DFT results

compound  symmetry  method  result
Ba2RuIrGa6  Fm-3m  DFT (r2SCAN)  unscreened plasma energy of free electrons 2.38 eV; lowest plasmon 12.68 eV; sunlight absorbed by an opaque piece 56 %; daylight through a 10 nm film 27 %; mean interband ε2 from 800 to 2500 nm 14
LiLuCl4  P2/c  r2SCAN+rVV10 shifted to the HSE06 gap  refractive index at 589 nm (at 31° from a) 1.79; refractive index at 589 nm (along b) 1.80; refractive index at 589 nm (at 32° from c) 1.82
magnesium nickel gallium germanide (Mg₃NiGa₃Ge₂)  P-62m, no. 189  DFT (r2SCAN)  nearest neighbours (Ni–Ga) 2.51 Å; nearest neighbours (Ga–Ge) 2.62 Å; nearest neighbours (Mg–Ni) 2.63 Å
CaLaFeVO₆  P1, no. 1  r2SCAN+U  nearest neighbours (V–O) 1.86 Å; nearest neighbours (Fe–O) 1.96 Å; nearest neighbours (Ca–O) 2.38 Å; nearest neighbours (La–O) 2.41 Å
intermetallic Cr₃Pt₅  Cmmm, no. 65  DFT (r2SCAN)  nearest neighbours (Cr–Pt) 2.69 Å
intermetallic Ti₂FePd  P4/mmm, no. 123  DFT (r2SCAN)  permittivity at 633 nm (ε1) 0.18; permittivity at 633 nm (ε2) 19
NH₄AlCl₄  I4₁/a, no. 88  r2SCAN+rVV10  electron density of states mass 0.43 m_e; effective density of conduction states at 300 K 7.2e+18 per cm³; distance to the next conduction band 1.76 eV; hole mass 8.2 m_e; hole density of states mass 14 m_e; effective density of valence states at 300 K 1.3e+21 per cm³
Ca5Zn2Sn  I4/mcm  DFT (r2SCAN)  net spin moment (with spin-orbit coupling) 0.43 μB per formula unit